Computed values

compound; space group; case; method; remark; formation energy per atom [eV per atom]
tetragonal Ta₅W₄Mo; P4/mmm, #123; -; DFT (r2SCAN); -; -0.1
CoNiGa2; Pm; -; DFT (PBEsol); -; -0.2
trigonal Mn₂Al₂Si; P-3m1, #164; -; RPA@PBEsol; doubtful: it includes the strain energy of another functional's geometry; -0.2
CSi3; P-4m2; -; hybrid DFT (HSE06); doubtful: it includes the strain energy of another functional's geometry; 0.2
Zr3Cr2Cu; Cmmm; -; PET-OMat-S (machine-learned potential); -; 0.1
V6Rh7Al16; I4/mmm; -; DFT (PBE); -; -0.6
tetragonal Zr₂MoGa₂; P4/mbm, #127; -; DFT (r2SCAN); -; -0.5
hexagonal LiVTe₂; P6₃/mmc, #194; -; optB88-vdW; -; -0.5
tetragonal WCoNi₂Al₄; P4/mmm, #123; -; MS-B86bl; -; -0.4
triclinic C₈H₆N₂O₂S₄; P-1, #2; -; DFT (PBEsol); doubtful: it includes the strain energy of another functional's geometry; -0.2
hexagonal Mn₅Pd; P-62m, #189; -; vdW-DF-cx; doubtful: it includes the strain energy of another functional's geometry; 0.1
Ta3MnIr4; Cmmm; -; DFT (PBEsol); -; -0.5
monoclinic La₄AgAuPb₄; Cm, #8; -; DFT (r2SCAN); doubtful: it includes the strain energy of another functional's geometry; -0.7
tetragonal Cd₃Zn₂S₅; I-4m2, #119; -; DFT (PBEsol); -; -0.7
tetragonal Ti₃Ni₄; I4/mmm, #139; -; DFT (r2SCAN); -; -0.3
monoclinic RbInAs; C2/m, #12; -; DFT-LDA; doubtful: it includes the strain energy of another functional's geometry; -0.4
Ir7In; Fm-3m; -; rSCAN; doubtful: it includes the strain energy of another functional's geometry; 0.0
orthorhombic LuAlTa₂N₄O₂; Fmm2, #42; -; hybrid DFT (HSE06); doubtful: it includes the strain energy of another functional's geometry; -1.5
tetragonal CoRu₃Cu₄; P4mm, #99; -; MACE-MPA-0 (machine-learned potential); -; 0.2
IrAg; Pm-3m; -; hybrid DFT (HSE06); -; 1.0
Ca3Ni7SiGe; R-3m; R-3m order with 100% unlike pairs; PET-OMat-S (machine-learned potential); -; -0.4
orthorhombic Ca₂MgRu₂; Immm, #71; -; hybrid DFT (HSE06); -; 0.0
Fe3Ni4; R3; -; DFT (PBEsol); -; 0.0
ZnLa2MnO6; R-3; -; DFT (r2SCAN); -; -2.9